First-principles data

PET-OMat-S (machine-learned potential) run on AuCuAgS₂ (gold copper silver sulfide) (P4/mmm), 1 + 1 superlattice finished: formation energy per atom = 0.00 eV/atom
GGA-PBEsol run on Sr4CaCdN2Bi2 (P4/mmm), 2 + 2 superlattice finished: formation energy per atom = -0.81 eV/atom
GGA-PBEsol run on Ag₄SbBi (F4̄3m) finished: formation energy per atom = 0.07 eV/atom
r²SCAN run on TaNbCo (P4/nbm), 2 + 2 superlattice finished: formation energy per atom = -0.15 eV/atom
PET-OMAD-S (machine-learned potential) run on V-Rh compound V₂Rh (C2/m) finished: formation energy per atom = -0.27 eV/atom
DFT-LDA run on Mo-Ni compound MoNi₃ (P6₃/mmc) (remark: doubtful: it includes the strain energy of another functional's geometry) finished: formation energy per atom = -0.07 eV/atom
GGA-PBEsol run on Ag₂Mg₂AsP (P4/nmm), 2 + 2 superlattice finished: formation energy per atom = -0.30 eV/atom
GGA-PBEsol run on Ba₂Cu₂BiAs (barium copper bismuth arsenide) (P6̄m2), 1 + 1 superlattice finished: formation energy per atom = -0.63 eV/atom
HSE run on Nb-Co compound Nb₂Co (I4/mcm) (remark: doubtful: it includes the strain energy of another functional's geometry) finished: formation energy per atom = 0.04 eV/atom
AM05 run on ordered Ba₀.₅Sr₀.₅O₂ (C2/m), 1 + 1 superlattice finished: formation energy per atom = -1.99 eV/atom
PBEsol+D3 run on Ge2InGaBi2Se2 (P3m1), 1 + 1 superlattice (remark: doubtful: it includes the strain energy of another functional's geometry) finished: formation energy per atom = -0.15 eV/atom
GGA-PBEsol run on YCo₂Si (yttrium cobalt silicide) (Cmcm) finished: formation energy per atom = -0.65 eV/atom
RPA@PBEsol run on Mn-Co compound MnCo₂ (Fd3̄m) (remark: doubtful: it includes the strain energy of another functional's geometry) finished: formation energy per atom = -0.02 eV/atom
optPBE-vdW run on V₂Co₂Se₃S₃ (Pm), 1 + 1 superlattice finished: formation energy per atom = -0.67 eV/atom
GGA-PBEsol run on Sr-Ca-Au-Bi compound SrCaAu₂Bi₂ (P3m1), 1 + 1 superlattice finished: formation energy per atom = -0.73 eV/atom
GGA-PBEsol run on Ga₂ZnCuZr₂Hf₂ (R3m), 4 + 4 superlattice finished: formation energy per atom = -0.34 eV/atom